When a bilayer of α-In2Se3-type Al2Te3 (fourfold side up) on α-In2Se3-type Al2Te3 (fourfold side down) in AbBcA AbCcA stacking (sites lettered from the bottom, anions in capitals) is calculated with rev-vdW-DF2 (remark: not checked against measurements; sensitive to the choice of valence shells), the energy relative to AbBcA BcAaB stacking is 105.34 meV per unit cell and the interlayer spacing between the facing atomic planes is 4.159 Å.